First-principles data

According to r²SCAN, Ba2PuO6 [C2/m] has an enthalpy of formation of -2.60 eV/atom.